Calculated properties

| compound | space group | case | theory | surface energy [J/m²] |
|---|---|---|---|---|
| ZrNi4In(210) surface | F-43m, #216 | non-spin-polarized | DFT-PBEsol | 2.16 |